According to RPBE, a thin film exposing the (001) face of Ag2Pd (slab thickness ca. 9 Å, Miller indices {110} in the underlying cubic lattice, Au substitution at the outermost Ag positions) has an electron work function of 4.7 eV. According to PBEsol, neutral vanadium on the Co site in A15 CoV3 (supercell of 32 atoms) has a mean outward displacement of first-shell atoms from the defect site of 0.015 angstrom and a maximum atomic displacement in the host lattice of 0.018 angstrom. At the PBE level, Au3W (Fm-3m, no. 225) shows a formation energy per atom of 0.5 eV/atom. According to PBE+D3, a neutral O monovacancy (site 6 of 6) in AlGa3O6 (Cm, no. 8) (30-atom simulation cell, with respect to the elemental phases) (remark: doubtful: it includes the strain energy of another functional's geometry) has an E_form of 5.4 eV. According to PBE+D4, a two-dimensional structure of Cd3MgI8 has a valence band maximum below the vacuum level of 6.4 eV. At the r2SCAN level, In incorporated on the Zn sublattice in ZnAg6Si (Pmm2, no. 25) (1 of 4 replaced) shows a N(E) within ~0.4 eV of EF of 0.261 states/eV per atom. According to PBE+D3(BJ), P incorporated on the C sublattice in LaB2C2 (P4/mbm, no. 127) (doped with 25% phosphorus) has a N(E) within ~0.4 eV of EF of 0.229 states/eV per atom. At the PBE level, CuNiCoMo(100) (I-4m2, no. 119) (7.2 Å slab) shows a ⟨dNN⟩ of 2.450 angstrom, a vertical distance between the film's topmost and bottommost nuclei of 5.589 angstrom and a minimum interatomic distance of 2.401 angstrom. At the HSE06 level, NaCl-type potassium hydride shows a calculated lowest direct bandgap of 4.516 eV. According to PBE+D3(BJ), a two-dimensional structure of ReMo3S5Te3 (Cm, no. 8) (thickness of 2 layers) has a N(E) within ~0.2 eV of EF of 0.368 states/eV per atom. At the r2SCAN level, rutile titanium dioxide(001) (P42/mnm, no. 136) (14.6 Å slab) shows a conduction band minimum below the vacuum level of 3.7 eV. Measurements on TiO2 (rutile, P42/mnm) find an electron affinity of 3.9 eV (approximate). At the PBE level, SnCdNa2S4(001) (I-42m, no. 121) (16.4 Å slab) shows a calculated VBM–CBM gap of 0.6 eV. According to PBEsol0, a neutral S monovacancy (site 2 of 3) in SnHfS3Se (P3m1, no. 156) (supercell of 24 atoms) (remark: doubtful: the moment doesn't fit the electron count, so bands are partly filled on this k-mesh) has a calculated largest energy gap near the Fermi level of 0.806 eV, a calculated energy of the lowest unoccupied state relative to the highest occupied state of 0.000 eV, a total spin moment per cell of 1.5 μB and a largest atomic spin magnetic moment of 0.187 μB. At the LDA level, Sn3GeO8 (Immm, no. 71) shows an a of 6.237 angstrom, a length of lattice vector b of 6.569 angstrom and a lattice parameter c of 6.585 angstrom. At the PBE+D3 level, tetragonal gamma-lithium aluminate(001) (7.8 Å slab) (remark: doubtful: it includes the strain energy of another functional's geometry) shows a surface formation energy of 1.9 J m⁻². At the r2SCAN+D3(BJ) level, a two-dimensional structure of BiSbTe3 shows a valence band maximum below the vacuum level of 5.4 eV.